[PBEsol ΔSCF on r2SCAN+rVV10 geometries] hydroxylated wz-ZnO(0001) (5.6 μ-OH nm⁻²), C atom (in C8H24N4Ta; bonded to 3 H and N; one of 8 alike) of the adsorbed product of the step O-H* + Ta(NMe2)5 → O-Ta(NMe2)4* + HNMe2, at a coverage of 0.92/nm² (remark: not checked against measurements; the slab has an unscreened polarization field; the product may have lower forms): C 1s BE shift, ref. C bonded to 3 H and N in gaseous Ta(NMe2)5 = -2.32 eV
[HSE06 on r2SCAN geometries] amorphous oxide of In and Ga in the atomic ratio 1:2, Ga atom (bonded to 4 O at 1.77 to 1.93 Å), quenched, defect-free, sample ID 7 (remark: such values missed their lab check; a learned potential made the glass): ⁷¹Ga quadrupole coupling C_Q (eQV_zz/h) = -22.7 MHz
[LC-ωPBE-D3(BJ)/SMD//B3LYP-D4] reaction of H₃PO₄ with Si(OSiH₃)F₂–OSiH₃ (model compound for SiO₂) that cleaves the Si–O linkage in aqueous solution, 1 M etchant, 4 more waters treated explicitly, associative channel (remark: this method missed its lab check; in ωB97M-V/SMD it lies below a neighboring minimum, so is no barrier from that side): TS2 free energy referenced to the free reactants (H-transfer step, T = 25 °C) = 39.3 kJ/mol
[HSE06] zinc-blende BN, complex formed by Mg incorporated on the B sublattice and C incorporated on the B sublattice (Mg_B–C_B), charge -1, spin 1/2, about C1 symmetry, nucleus: N with 1 C at 1.40 Å, 2 B at 1.50 to 1.54 Å and 1 Mg at 1.84 Å, 1.4 Å from the atom with the most spin (remark: this charge is never the stable one): ¹⁴N A-tensor eigenvalue of smallest magnitude = -4.91 MHz, ¹⁴N A-tensor eigenvalue of intermediate magnitude = -8.35 MHz, ¹⁴N HFC tensor principal value of greatest magnitude = -8.60 MHz, core polarisation term of the ¹⁴N isotropic HFCC = 0.17 MHz
[PBEsol + SOC + Landauer transport] P at the Σ7 (321)[-111] symmetric tilt grain boundary in fcc Ir, substituting for Ir, 3.62 solute atoms per nm² (remark: the same calculation in r2SCAN missed its lab check on pure metals' clean boundaries; the solute changed the boundary's structure; may not be converged): impurity-induced excess boundary resistance (resistance × area) = 0.056 fΩ m², area-specific resistance = 0.799 fΩ m², mean electron reflection probability = 60.4 %, specific Landauer conductance (per unit area) = 0.7559 ×10¹⁵ S/m²
[r2SCAN+rVV10] bare (101̄0) face of AlN, reaction N2H4(g) → NH2* + NH2* (dissociative adsorption; NH2 goes to the Al atom and NH2 to the N atom) at two top atoms that face each other across a trough (bare Al and bare N), lateral cell size 1.23 nm² (remark: charges from the smooth valence density): Bader charge on the reacting Al atom in the transition state = 2.44 e
[r2SCAN + one-dimensional multiphonon theory with HSE06 coupling] ordered Hf₀.₅Zr₀.₅O₂ (Pc, monoclinic), complex formed by the O vacancy and Y incorporated on the Zr sublattice (V_O–Y_Zr), O site, 1 Hf + 2 Zr neighbours at a mean 2.11 Å, net moment 1 μB at charge -2 and 0 μB at charge -3 (remark: one charge is never the lowest (negative U); the pair isn't bound at some charges; such values missed their lab check badly, and real capture can be far faster): σ_n (direct multiphonon, 300 K, q = -2) = 1.1e-20 cm²
[harmonic transition-state theory on r2SCAN+rVV10//rev-vdW-DF2] reaction Ru(CH3NC(CH3)NCH2)(Me-amd)* → Ru(Me-amd)* + CH3NC(CH3)NCH2* on Al/Ru-terminated RuAl(110), Me-amd: N,N'-dimethylacetamidinate (remark: the same calculation in rev-vdW-DF2 missed its lab check on barriers; the barrier may be too low, as DFT didn't follow the whole path; the barrier may be far too high, as the path may not begin at the reactant's lowest pose; the slab's lower magnetic state isn't used): log10 of the rate constant of the forward reaction in s⁻¹ at 200 °C = -4.8, log10 of the rate constant of the forward reaction in s⁻¹ at 300 °C = -1.5, log10 of the rate constant of the forward reaction in s⁻¹ at 400 °C = 0.8, base-10 logarithm of the per-site reverse rate constant in s⁻¹ at 300 °C and unit coverages = -2.8
[r2SCAN] amorphous indium gallium zinc oxide with an atomic ratio of In:Ga:Zn = 10:1:1, O atom (bonded to 3 In; 3.01 Å from the defect) at interstitial H (charge +1; as a hydroxyl; nearest metals In at 2.6 Å, In at 2.6 Å, Zn at 2.7 Å, In at 2.8 Å and In at 3.3 Å) (remark: such values missed their lab check; a learned potential made the glass): ¹⁷O quadrupolar coupling constant C_Q = 5.06 MHz, asymmetry parameter of the nuclear quadrupole interaction = 0.69
[harmonic transition-state theory on optB88-vdW//rev-vdW-DF2] the reaction HCOOH* → CHOH* + O* on Ru(0001) precovered with 1.3 cod per nm², 1.59 nm² cell, cod: 1,5-cyclooctadiene (remark: the same calculation in rev-vdW-DF2 missed its lab check on clean surfaces' barriers; an adsorbed state may be short-lived): base-10 logarithm of the per-site reverse rate constant in s⁻¹ at 300 °C and unit coverages = 2.7
[RPBE//rev-vdW-DF2] adsorbed SiH₂Cl₂ on the Si-terminated CoSi₂(111) slab with a preadsorbed iPr-amd coverage of 1.3 nm⁻², 1.49 nm² cell, iPr-amd: N,N'-diisopropylacetamidinate (remark: the same calculation in rev-vdW-DF2 missed its lab check on clean surfaces; the clean surface's cell may differ in width): ΔE_ads relative to the clean surface (positive = weaker adsorption) = 0.07 eV
[DD-PBE0 on HSE06 geometries] α-Al₂O₃, interstitial Au (Auᵢ), charge 0, spin 1/2, about C1 symmetry, nucleus: Al with 5 O at 1.79 to 1.95 Å, 2.28 Å from the atom with the most spin (remark: this charge is never the stable one): ²⁷Al nuclear quadrupole coupling constant (NQCC) = -9.17 MHz, local spin population from Voronoi analysis = 0.060 electrons
[TASK on r2SCAN geometries] α-phase Ga₂O₃ (space group R-3c) with 6.25% of the Ga atoms replaced by Ge (2.6×10²¹ cm⁻³), neutral dopants arranged periodically, fixed undoped r2SCAN cell, without spin-orbit interaction (remark: the same calculation in HSE06 missed its lab check): calculated E_g(charged) − E_g(neutral) for the undoped host with as many extra electrons in jellium = -0.072 eV, electron optical effective mass (undoped host, same electron concentration, jellium background) = 0.537 m0, unscreened plasma frequency of the undoped host with the same number of electrons in a jellium background = 2.58 eV
[harmonic transition-state theory on r2SCAN+rVV10//rev-vdW-DF2] the reaction AlH2(acac)* → AlH2* + acac* on Al/Cu-terminated θ-CuAl2(101), acac: acetylacetonate (remark: the same calculation in rev-vdW-DF2 missed its lab check on barriers; DFT didn't follow the whole path): log10 of the rate constant of the forward reaction in s⁻¹ at 200 °C = 2.1, log10 of the rate constant of the forward reaction in s⁻¹ at 300 °C = 4.2, log10 of the rate constant of the forward reaction in s⁻¹ at 400 °C = 5.7, base-10 logarithm of the per-site reverse rate constant in s⁻¹ at 300 °C and unit coverages = 8.1, log10 of the probability of reaction per surface impingement from the gas at 300 °C = -0.1
[HSE06] alpha-Bi₂Se₃, vanadium incorporated on the Bi sublattice (remark: spin-orbit coupling matters here, and is left out; less sure for a partly filled d or f shell; this method missed its lab check): trap level E_t − E_v (1-/0) = 0.55 eV, trap depth E_c − E_t (1-/0) = 0.29 eV
[r2SCAN] amorphous indium gallium zinc oxide with an atomic ratio of In:Ga:Zn = 1:3:6, O atom (bonded to 1 Ga and 3 Zn; 1.82 Å from the defect) at an O vacancy with one H 3.7 Å away (charge -1; as H on metal; the missing O was bonded to 1 Ga and 3 Zn; the metals nearest to the vacant site are Ga at 1.3 Å, Ga at 1.7 Å, Zn at 2.3 Å, Zn at 3.3 Å and Zn at 3.4 Å) (remark: such values missed their lab check; a learned potential made the glass; metals trap two of the electrons, and in HSE06 such forms are almost never as stable as charge +1; the sign means little, as η is near 1): ¹⁷O quadrupolar coupling constant C_Q = 2.62 MHz, asymmetry parameter of the nuclear quadrupole interaction = 0.93
[LAK on r2SCAN geometries] amorphous Ga-Zn oxide (Ga:Zn = 1:1), O atom (bonded to 2 Ga and 1 Zn; 3.20 Å from the defect) at an O vacancy holding one H (charge -1; as H on metal; the missing O was bonded to 2 Ga and 1 Zn; nearest metals Ga at 1.7 Å, Ga at 2.0 Å, Zn at 2.2 Å, Ga at 3.6 Å and Ga at 3.6 Å) (remark: such values missed their lab check; a learned potential made the glass; metals trap two of the electrons): ¹⁷O quadrupolar coupling constant C_Q = 5.58 MHz
[rev-vdW-DF2] low-cristobalite SiO₂(101) (single-silanol coverage: 4.9 nm⁻²), band of the antisymmetric Ge-O stretch of OH bonded to Ge (one mode per cell) at the reacting site before the step Ge-O-H* + Hf(NMe2)4 → Ge-O-Hf(NMe2)3* + HNMe2 (earlier: GeCl4 binds at O-H and loses Cl as HCl, then H2O replaces the grafted group's Cl with OH, releasing HCl (three times)), A_cell = 1.6 nm² (remark: not checked against measurements): per-cell infrared absorption intensity for light polarized normal to the surface = 71 km/mol
[HSE06] anatase TiO₂ (I4₁/amd, tetragonal), Cu incorporated on the Ti sublattice (Cu_Ti), overall spin moment 4 μB when the defect charge is +1, 3 μB when it is 0 (remark: the same atoms are lower as another defect; such energies were too low in their lab check): vertical PL energy, conduction band electron captured by the defect at q = +1 = 1.77 eV
[r2SCAN+rVV10] antipolar orthorhombic Pbca ZrO₂ with cation fractions of 9.38% lanthanum and 9.38% vanadium, σ = 0, single SQS configuration, Zr₂₆La₃V₃O₆₄ (remark: not checked against measurements): min(a_pc, b_pc, c_pc) = 5.065 angstrom, intermediate pseudocubic lattice constant = 5.120 angstrom, length of the longest pseudocubic cell edge = 5.288 angstrom
[r2SCAN+rVV10] NF₃ on Si(111) terminated by one CH₃ group per surface Si atom, molecularly adsorbed at 0.87 per nm²: closest-contact distance between adsorbate F and surface H atoms not bonded to each other = 2.75 angstrom, maximum change in F–N bond length upon adsorption = 0.003 angstrom
[HSE06 ΔSCF on HSE06+D3(BJ) geometries] amorphous SiO₂ film on a monolayer of MoS₂, Si atom (bonded to 3 O at 1.61 to 1.65 Å and 1 Si at 2.43 Å; 1.4 Å from the defect's centre; 7.1 Å into the amorphous SiO2 from the other interface) at an O vacancy (charge 0; 7.6 Å into the amorphous SiO2 from the interface) in a stack (remark: atoms' shifts narrowly missed their lab check; one small model of the interface; the frozen core made Si's shifts 12% too large in test molecules): change in the same atom's Si 2p binding energy on introducing the defect = -0.69 eV
[PBEsol ΔSCF on r2SCAN geometries] molybdenite (MoS₂) (P6₃/mmc, hexagonal), complex formed by Nb incorporated on the Mo sublattice and F incorporated on the S sublattice (Nb_Mo–F_S), 2H polytype, at the measured lattice, charge 0, atom: Nb with 1 F at 2.22 Å and 5 S at 2.42 to 2.43 Å, part of the defect (remark: such values missed their lab check, which had only other elements): Nb 3d XPS chemical shift vs. Nb on the Mo site (q = -1) = 0.75 eV
[LAK on r2SCAN geometries] amorphous indium gallium zinc oxide with an atomic ratio of In:Ga:Zn = 1:2:1, O atom (bonded to 2 Ga and 2 Zn; 2.97 Å from the defect) at interstitial H (charge -1; as H on metal; nearest metals Ga at 1.6 Å, Zn at 2.2 Å, Zn at 2.6 Å, Ga at 3.1 Å and Ga at 3.2 Å) (remark: such values missed their lab check; a learned potential made the glass; usually not the lowest form at this charge; includes a lasting rearrangement of the glass): ¹⁷O quadrupolar coupling constant C_Q = 1.45 MHz